Simulation summary

Compound	Symmetry	System	Functional	Remark	Specific surface energy [J m-2]
tetragonal Sr₂Pt₄Si₃(100) surface	I4̄m2, no. 119	8.3 Å film	HSEsol	doubtful: it includes the strain energy of another functional's geometry	1.22
cubic InSnBi(110) surface	F4̄3m, no. 216	10.3 Å film	r2SCAN	-	0.26
trigonal CoPdNi₂(112̄0) surface	P3m1, no. 156	7.7 Å film	EAM (force field)	-	1.84
ZrNiBi	F-43m	(110) surface, 11.0 Å film	PET-OMat-S (machine-learned potential)	-	0.83
AlNbO4	C2/c	(010) surface, 10.1 Å film	HSE06	-	1.54
orthorhombic zinc tantalate (ZnTa₂O₆)	Imm2, no. 44	(100) surface, 11.3 Å film	r2SCAN+rVV10	-	1.35
tetragonal ScNi₂Ge₂(100) surface	I4/mmm, no. 139	5.8 Å film	HSE06	doubtful: it includes the strain energy of another functional's geometry	1.69
hexagonal MgCuSb(101̄0) surface	P6₃mc, no. 186	15.0 Å film	PBEsol	-	1.00
NbRu2Fe	P4/mmm	(110) surface, 11.0 Å film	HSE06	doubtful: it includes the strain energy of another functional's geometry	2.57
orthorhombic ordered CdSe₀.₅Te₀.₅(010) surface	Pmc2₁, no. 26	7.7 Å film	BLYP	doubtful: it includes the strain energy of another functional's geometry	0.10
monoclinic Y₃Ge₂Si₂(001) surface	C2/m, no. 12	6.7 Å film	PET-OMat-S (machine-learned potential)	-	0.88
tetragonal V₄Ru₄Ir₅(101) surface	I4/m, no. 87	10.5 Å film	rev-vdW-DF2	doubtful: it includes the strain energy of another functional's geometry	3.44
orthorhombic Ta₅Rh(010) surface	Cmmm, no. 65	6.8 Å film	PET-MAD-S 1.6 (machine-learned potential)	-	2.95
tetragonal Cs₂PbF₂Cl₂(100) surface	I4/mmm, no. 139	9.7 Å film	LDA	doubtful: it includes the strain energy of another functional's geometry	0.28
hexagonal PtAs(101̄0) surface	P6₃/mmc, no. 194	10.1 Å film	HSE06	doubtful: it includes the strain energy of another functional's geometry	0.61
orthorhombic Hf₂B₃(100) surface	Cmcm, no. 63	6.9 Å film	optPBE-vdW	doubtful: it includes the strain energy of another functional's geometry	3.50
orthorhombic BaMg₅Pt₂(100) surface	Immm, no. 71	10.8 Å film	GAM	doubtful: it includes the strain energy of another functional's geometry	0.83
Pd5Ni	P4/mmm	(101) surface, 5.3 Å film	PBEsol+SOC	doubtful: it includes the strain energy of another functional's geometry	2.03
NbPt3Al2	P4/mmm	(101) surface, 10.9 Å film	r2SCAN+SOC	doubtful: it includes the strain energy of another functional's geometry	1.95
TaMo6	R-3m	(0001) surface, 6.4 Å film	vdW-DF2	doubtful: it includes the strain energy of another functional's geometry	2.65
trigonal Pb₂SnSTe₂(112̄0) surface	P3̄m1, no. 164	8.8 Å film	PBEsol	-	0.33
tetragonal Ta₄WRu(110) surface	P4/mmm, no. 123	4.5 Å film	PET-OMat-S (machine-learned potential)	-	2.53
RhPt2Ga2	P-3m1	(10-10) surface, 10.7 Å film	r2SCAN+SOC	-	2.01
rhombohedral WCo(112̄0) surface	R3̄m, no. 166	8.0 Å film	EAM (force field)	-	2.53